First-principles data

Task: estimate the PBEsol ΔSCF on r2SCAN+rVV10 geometries result for an O atom (in CHO2; bonded to C, and to Hf of the surface; one of 2 alike) of reacted HCOOH (split into CHO2 (on Hf) and H (on O)) on HfO2 (amorphous, 6.7 surface OH per nm²) (surface concentration Γ = 0.84 nm⁻²) (remark: its lab check passed, but had no case like this; one small patch, and a learned potential made the glass; other products may be lower).
Answer: core-level O 1s binding energy (from the vacuum level of the adsorbate-free surface, calibrated to one measured line) 536.38 eV and core-level O 1s binding-energy shift (relative to the substrate's own line) 1.87 eV

Q: What does optB88-vdW//rev-vdW-DF2 give for the reaction AlH(MeCp)* → Al(MeCp)* + H* on Al/Sc-terminated Al3Sc(111) (remark: the same calculation in rev-vdW-DF2 missed its lab check)?
A: The activation barrier from the adsorbed reactant is 0.25 eV.

Task: estimate the ωB97X-D3(BJ) result for gaseous Mo(NH2)2⁺ (quartet, cation of: diamidomolybdenum).
Answer: Hirshfeld charge on the Mo atom 0.95 e, Hirshfeld charge on each amido ligand 0.03 e, Hirshfeld spin population on the Mo atom 2.91 and Hirshfeld spin population on each amido ligand 0.05

Task: estimate the optB88-vdW//rev-vdW-DF2 result for SiCl2N(CH3)2(ads) → SiClN(CH3)2(ads) + Cl(ads) on Si-terminated TaSi2(10-12) (remark: not checked against measurements).
Answer: reaction energy (each species adsorbed separately) -0.09 eV

Q: What does DFT (r2SCAN) give for zinc at the coincidence-lattice interface of copper (111) with the nitrogen-terminated (0001) face of WC-type TaN (solute coverage 1 atom per 0.66 nm², 4:3 coincidence cell, 30° rotation, TaN strained -0.6% and -0.6%) (remark: not checked against measurements; an idealized interface, with no sites tried inside the TaN; the fracture surfaces are metastable)?
A: The free-surface segregation energy from a substitutional site in bulk Cu (negative if bound) (solute on the TaN fracture surface) is 0.14 eV.

Q: What does DFT (r2SCAN) give for Re diffusion in fcc Ir (bulk) (remark: this method missed its lab check; not relaxed in its magnetic state)?
A: The activation energy including any defect formation is 4.99 eV.

Task: estimate the DFT (r2SCAN) result for K segregated at the Σ5 (310)[001] symmetric tilt grain boundary in fcc Au (solute coverage of one atom per 0.54 nm²) (remark: only its sign was checked against measurements).
Answer: Rice-Wang change in the work of separation per solute atom (negative if embrittling) (solute at its most stable site on either fracture surface) -1.40 eV and change in the work of separation per area (solute at its most stable site on either fracture surface) -0.42 J/m²

Q: What does RPBE//rev-vdW-DF2 give for H–P bond scission of PH* to H* + P* over the Si termination of Mo3Si(110) (remark: not checked against measurements)?
A: The reaction energy (each species adsorbed separately) is -0.01 eV.

Task: estimate the CCSD(T)//ωB97X-D3(BJ) result for ion-pair dissociation of gaseous Ga(O2CH) into Ga⁺ and O2CH⁻ by electron impact (remark: not checked against measurements).
Answer: thermochemical threshold energy at 0 K 7.29 eV

Q: What does binary-encounter-Bethe (BEB) theory on Hartree-Fock orbitals with an ωB97M-V threshold give for gaseous As(OEt) (name: ethoxoarsenic) (remark: not checked against measurements)?
A: The total electron-impact ionization cross section at 10 eV is 0.331 Å², the total electron-impact ionization cross section at 12 eV is 0.800 Å², the total electron-impact ionization cross section at 15 eV is 1.80 Å², the total electron-impact ionization cross section at 20 eV is 3.99 Å², the total electron-impact ionization cross section at 30 eV is 7.25 Å² and the total electron-impact ionization cross section at 50 eV is 9.91 Å².

Q: What does PBEsol on r2SCAN geometries give for vacancy-mediated migration of Cu in NbN (space group P-6m2, No. 187) (N-substitutional, in a pair with V_N, rich limits at Δμ_i = 0 or zero vacancy formation energy, whichever is reached first, without other compounds) (remark: the same calculation in r2SCAN missed its lab check; diffusion in real samples may be far faster)?
A: The activation energy of diffusion with equilibrium vacancies (Nb-rich) is 3.87 eV and the activation energy of diffusion with equilibrium vacancies (N-rich) is 6.53 eV.

Task: estimate the PBEsol on r2SCAN+rVV10 geometries result for a free-standing (001) slab of nonpolar orthorhombic (Pbcn) Hf0.5Zr0.5O2 with 6 cation layers (indexing cell: 5.0 × 5.7 × 5.2 Å, cation order: alternating Hf/Zr planes, H2O coverage: 1 per 28 Å² cell on each face) (remark: not checked against measurements).
Answer: energy relative to the bulk monoclinic (P21/c) phase and free H2O at 0 K 328.3 meV per cation and energy of the crystal that it was cut from relative to the bulk monoclinic (P21/c) phase 146.6 meV per cation

Task: estimate the optB88-vdW//rev-vdW-DF2 result for *H2O → *OH + *H on Mo(110) predosed with oxygen to 10.7 atoms nm⁻² (1.12 nm² of surface per periodic cell) (remark: the same calculation in rev-vdW-DF2 missed its lab check on clean surfaces' barriers; the layer rearranges into a lower form than its reference; the layer has a lower arrangement that the search missed; counts from the reactant's rearranged layer).
Answer: activation barrier from the adsorbed reactant 0.83 eV and reverse activation barrier from the separately adsorbed products 1.77 eV

Q: What does r2SCAN+rVV10 give for Si(nPr)(OMe)3 adsorbed on β-Si3N4(0001) with 6.0 NH2 and 6.0 NH per nm² (molecularly adsorbed at 0.67 per nm²)?
A: The shortest hydrogen bond (N-H···O, from the surface's H to the acceptor) is 2.12 Å.

Task: estimate the PBE0-D3(BJ) result for the gas-phase reaction TiCp(NMe2)3 + NH3 → TiCp(NH2)(NMe2)2 + HNMe2 (remark: not checked against measurements; the barrier from the reactants' complex may be much higher).
Answer: activation enthalpy at 298 K (one step, from separated reactants) 64.1 kJ/mol and activation entropy at 298 K and 1 bar (one step, from separated reactants) -181 J/(mol K)

Task: estimate the CCSD(T)//ωB97X-D3(BJ) result for gaseous In(O2CH)2 (name: bis(formato)indium) (remark: not checked against measurements).
Answer: vertical ionization energy 8.65 eV, adiabatic ionization energy 7.44 eV, vertical electron affinity 2.11 eV, adiabatic electron affinity 2.87 eV and anion vertical detachment energy 3.68 eV

Task: estimate the ωB97X-D3(BJ) result for gaseous Si(OH)(OMe)2⁻ (singlet, anion of: hydroxodimethoxosilicon).
Answer: zero-point energy 2.655 eV

Task: estimate the LAK + defect scattering theory result for interstitial O in Re2Al (space group I4/mmm) (remark: not checked against measurements).
Answer: residual resistivity in the dilute limit (averaged over directions) 17.3 μΩ cm per at.%

Q: What does rev-vdW-DF2 give for the decomposition of chemisorbed or physisorbed CH3N(CH3)CH2CHN(CH2)CH3 to surface-bound CH3N(CH3)CH2CHN(CH)CH3 and H on Al/Co-terminated CoAl(110) (remark: not checked against measurements)?
A: The reaction energy (each species adsorbed separately) is -0.43 eV.

Q: What does r2SCAN molecular dynamics give for one impact of a neutral 25 eV Ar atom on Si(100)-(2×1), with one Cl on each dimer atom (incident along the normal, aimed at a point 0.1 Å from the highest Si atom, on a line that passes 0.75 Å from Cl 1.9 Å above the top and 0.10 Å from Si at the top, slab at 0 K) (remark: one trajectory, not a mean)?
A: The greatest depth of the Ar (below the host's highest atom, negative above it) is -1.89 Å, the closest approach of the projectile to any Cl atom is 1.69 Å, the closest approach of the projectile to any Si atom is 2.54 Å, the greatest recoil energy of any of the slab's Si atoms is 1.90 eV and the greatest recoil energy of any of the slab's Cl atoms is 14.95 eV.

Q: What does r2SCAN+rVV10 give for the reaction Si-N + NH3 → Si-NH2 + H-N of one molecule with one Si-N bond in amorphous Si36N22C28H54 (SiCN:H, [H] = 39 at.%) (one site chosen for a low TS energy: bond length 1.77 Å, Si under attack bound to 3 N and 1 C, departing N bound to 3 Si at 118° and 122° from the bond) (remark: the glass is a bond-switching model)?
A: The zero-point correction to the energy of the molecule beside the bond before it reacts (relative to the free gas and the empty glass) is 0.03 eV and the zero-point correction to the reaction energy (from the free gas and the empty glass) is 0.10 eV.

Task: estimate the r2SCAN on r2SCAN+rVV10 geometries result for a Cl atom (bonded to Zr) of intact adsorbed ZrCl4 on clean NiSi(010) (Pnma setting, b the shortest axis) (surface concentration Γ = 0.89 nm⁻²) (remark: the thin slab distorts; the surface is metastable, as it has a lower form; a bond of the surface opens).
Answer: Bader charge of Cl (ground state) -0.64 e, Bader charge of Cl (with the core hole, counting its charge) 0.00 e and adsorbate's gain of Bader electrons with the core hole (which overstates the charge transfer) 0.62

Q: What does RPBE on r2SCAN+rVV10 geometries give for the short-circuited TiN(111)/wz-Al0.67Sc0.33N(0001)/TiN(111) heterostructure with each electrode terminated by its Ti plane (8 cation planes thick, ordered alloy with zigzag chains of the rarer cation, rock-salt TiN strained to fit the film, abrupt single-domain model, with 1/3 N removed for each outermost cation at its top interface, polarized away from the top interface) (remark: not checked against measurements; the electrode is strained by up to 5.6%)?
A: The shift of the top interface's electron barrier from the stoichiometric interface's is -0.28 eV.

Q: What does r2SCAN+rVV10 give for Gd-substituted polar orthorhombic HfO2 with Gd on 6.25% of cation sites and 1.56% of the O sites vacant to compensate it ((001) film, +3% biaxial strain, one Hf30Gd2O63 SQS)?
A: The mean Born effective charge of Gd is 3.98 e, the mean Born effective charge of Hf is 5.17 e and the mean Born effective charge of O is -2.59 e.